Computed values

We ran PBEsol+DMFT on the W-Mo-Rh compound WMoRh2 (space group I4/mmm, tetragonal) and found that its largest long-lived d-shell local moment in the paramagnetic state is 0.098 μB, its largest instantaneous d-shell moment m_inst is 1.756 μB and its effective mass enhancement is 1.097.
We ran PBEsol+DMFT on titanium aluminum antimonide (TiAlSb) (space group P4/nmm, tetragonal) and found that its largest long-lived d-shell local moment in the paramagnetic state is 0.310 μB, its largest instantaneous d-shell moment m_inst is 1.680 μB and its effective mass enhancement is 1.248.
When PtPdCoNi (space group Imma) is calculated with PBEsol+DMFT, the largest long-lived d-shell local moment in the paramagnetic state is 1.809 μB and the largest instantaneous d-shell moment m_inst is 1.984 μB.
We ran PBEsol+DMFT on Mg2Mn5STe6 (space group R3m, rhombohedral) (remark: not the ground state) and found that its largest long-lived d-shell local moment in the paramagnetic state is 4.853 μB and its largest instantaneous d-shell moment m_inst is 4.868 μB.
We ran PBEsol+DMFT on Ru4TiO8 (space group C2/m) and found that its largest long-lived d-shell local moment in the paramagnetic state is 0.436 μB, its largest instantaneous d-shell moment m_inst is 1.677 μB and its effective mass enhancement is 1.365.
We ran PBEsol+DMFT on the Fe-Al compound Fe4Al3 (space group I4/mmm, tetragonal) (+1.5% axial strain in the [001] direction) and found that its largest long-lived d-shell local moment in the paramagnetic state is 1.544 μB, its largest instantaneous d-shell moment m_inst is 2.204 μB and its effective mass enhancement is 3.671.
When the Rh-Cu compound Rh2Cu3 (space group R-3m, rhombohedral) is calculated with PBEsol+DMFT, the largest long-lived d-shell local moment in the paramagnetic state is 0.295 μB, the largest instantaneous d-shell moment m_inst is 1.237 μB and the effective mass enhancement is 1.313.
When LiRh2In (space group Fm-3m) is calculated with PBEsol+DMFT, the largest long-lived d-shell local moment in the paramagnetic state is 0.090 μB, the largest instantaneous d-shell moment m_inst is 1.139 μB and the effective mass enhancement is 1.193.
We ran PBEsol+DMFT on chromium germanide (Cr3Ge) (space group Pm-3n, cubic) and found that its largest long-lived d-shell local moment in the paramagnetic state is 0.195 μB, its largest instantaneous d-shell moment m_inst is 1.962 μB and its effective mass enhancement is 1.288.
We ran PBEsol+DMFT on CuAgMnSiTe4 (space group I-4, tetragonal) and found that its largest long-lived d-shell local moment in the paramagnetic state is 4.833 μB and its largest instantaneous d-shell moment m_inst is 4.851 μB.
When the Ti-Co-Ni compound Ti4Co7Ni (space group P2/m, monoclinic) (20 GPa) is calculated with PBEsol+DMFT, the largest long-lived d-shell local moment in the paramagnetic state is 0.197 μB, the largest instantaneous d-shell moment m_inst is 1.636 μB and the effective mass enhancement is 1.341.
We ran PBEsol+DMFT on indium nickel bismuth antimonide (In4Ni4BiSb3) (space group P-43m, cubic) and found that its largest long-lived d-shell local moment in the paramagnetic state is 0.047 μB, its largest instantaneous d-shell moment m_inst is 0.938 μB and its effective mass enhancement is 1.172.
We ran PBEsol+DMFT on the Pt-Rh-Ga compound PtRh2Ga (space group Cmmm, orthorhombic) and found that its largest long-lived d-shell local moment in the paramagnetic state is 0.080 μB, its largest instantaneous d-shell moment m_inst is 1.233 μB and its effective mass enhancement is 1.116.
We ran PBEsol+DMFT on the Cr-Rh compound CrRh3 (space group Pm-3m, cubic) and found that its largest long-lived d-shell local moment in the paramagnetic state is 1.955 μB, its largest instantaneous d-shell moment m_inst is 2.815 μB and its effective mass enhancement is 2.852.
When the Ni-Cu-Al compound NiCu2Al4 (space group I4/mmm, tetragonal) is calculated with PBEsol+DMFT, the largest long-lived d-shell local moment in the paramagnetic state is 0.021 μB, the largest instantaneous d-shell moment m_inst is 0.925 μB and the effective mass enhancement is 1.036.
We ran PBEsol+DMFT on vanadium silicide (VSi2) (space group Fddd, orthorhombic) and found that its largest long-lived d-shell local moment in the paramagnetic state is 0.186 μB, its largest instantaneous d-shell moment m_inst is 1.830 μB and its effective mass enhancement is 1.196.
When Mn2OSe (space group I-42d, tetragonal) is calculated with PBEsol+DMFT (remark: not the ground state), the largest long-lived d-shell local moment in the paramagnetic state is 4.817 μB and the largest instantaneous d-shell moment m_inst is 4.836 μB.
When Mo3S2Se4 (space group P-3m1, trigonal) is calculated with PBEsol+DMFT, the largest long-lived d-shell local moment in the paramagnetic state is 0.092 μB, the largest instantaneous d-shell moment m_inst is 1.790 μB and the effective mass enhancement is 1.112.
When Mg2Ru3In (space group Cmmm) is calculated with PBEsol+DMFT, the largest long-lived d-shell local moment in the paramagnetic state is 0.416 μB, the largest instantaneous d-shell moment m_inst is 1.496 μB and the effective mass enhancement is 1.450.
When 2-MnP4 is calculated with PBEsol+DMFT, the largest long-lived d-shell local moment in the paramagnetic state is 0.072 μB and the largest instantaneous d-shell moment m_inst is 1.685 μB.
When barium manganese phosphide (BaMnP) (space group P4/nmm, tetragonal) is calculated with PBEsol+DMFT, the largest long-lived d-shell local moment in the paramagnetic state is 1.637 μB, the largest instantaneous d-shell moment m_inst is 2.440 μB and the effective mass enhancement is 3.248.
We ran PBEsol+DMFT on the Co-Ni compound Co3Ni (space group Pm-3m, cubic) and found that its largest long-lived d-shell local moment in the paramagnetic state is 0.950 μB, its largest instantaneous d-shell moment m_inst is 1.661 μB and its effective mass enhancement is 2.590.
We ran PBEsol+DMFT on the Sc-Co compound Sc2Co (space group I4/mcm, tetragonal) and found that its largest long-lived d-shell local moment in the paramagnetic state is 0.081 μB, its largest instantaneous d-shell moment m_inst is 1.407 μB and its effective mass enhancement is 1.056.
We ran PBEsol+DMFT on potassium niobium oxide (KNbO3) (space group R-3, rhombohedral) and found that its largest long-lived d-shell local moment in the paramagnetic state is 0.062 μB and its largest instantaneous d-shell moment m_inst is 1.359 μB.
When the Zr-Hf-Ru compound ZrHfRu2 (space group P4/mmm, tetragonal) is calculated with PBEsol+DMFT, the largest long-lived d-shell local moment in the paramagnetic state is 0.000 μB, the largest instantaneous d-shell moment m_inst is 1.462 μB and the effective mass enhancement is 1.061.
We ran PBEsol+DMFT on the V-Mn-Ir-Ni compound VMnIrNi (space group Pmmm, orthorhombic) (-1% axial strain in the [100] direction) and found that its largest long-lived d-shell local moment in the paramagnetic state is 2.244 μB and its largest instantaneous d-shell moment m_inst is 2.869 μB.
When the Hf-Mo-In compound Hf2MoIn (space group P4/mmm, tetragonal) is calculated with PBEsol+DMFT, the largest long-lived d-shell local moment in the paramagnetic state is 0.085 μB, the largest instantaneous d-shell moment m_inst is 1.679 μB and the effective mass enhancement is 1.045.
We ran PBEsol+DMFT on the Co-Al-Ga compound Co9Al2Ga (space group Immm, orthorhombic) and found that its largest long-lived d-shell local moment in the paramagnetic state is 1.534 μB, its largest instantaneous d-shell moment m_inst is 1.840 μB and its effective mass enhancement is 4.126.
We ran PBEsol+DMFT on NiGeN2 (space group P63/mmc) and found that its largest long-lived d-shell local moment in the paramagnetic state is 0.018 μB, its largest instantaneous d-shell moment m_inst is 1.179 μB and its effective mass enhancement is 1.075.
When lanthanum titanium carbide (LaTiC) (space group Pmmn, orthorhombic) is calculated with PBEsol+DMFT, the largest long-lived d-shell local moment in the paramagnetic state is 0.128 μB, the largest instantaneous d-shell moment m_inst is 1.533 μB and the effective mass enhancement is 1.067.
When Cr2FeAl (space group Pmmm) is calculated with PBEsol+DMFT, the largest long-lived d-shell local moment in the paramagnetic state is 0.536 μB, the largest instantaneous d-shell moment m_inst is 2.057 μB and the effective mass enhancement is 1.575.
When titanium nitride (Ti2N) (space group P-3m1, trigonal) (shear strain of +3.6% between the [11-20] and [1-100] directions) is calculated with PBEsol+DMFT, the largest long-lived d-shell local moment in the paramagnetic state is 0.142 μB, the largest instantaneous d-shell moment m_inst is 1.540 μB and the effective mass enhancement is 1.188.